With LDA, we obtain for Bi1 Cd2 Ga1 O6 (R3, #146) (remark: doubtful: it includes the strain energy of another functional's geometry) an E_f of -1.45 eV/atom.
Calculations on Fe6PtPdNi2 (P4mm) (-4.5% biaxial strain in the (001) plane, other dimensions held) with HISS yield a net magnetization of 2.01 μB/atom.